Task: estimate the r2SCAN+D3(BJ) result for Sc₂Zr₂O₇ (Fd-3m, #227).
Answer: Hill-averaged shear modulus G_H 87.73 GPa, Young's modulus E in the Hill approximation 226.8 GPa, elastic modulus C11 348.3 GPa, elastic modulus C12 98.93 GPa and elastic modulus C44 69.12 GPa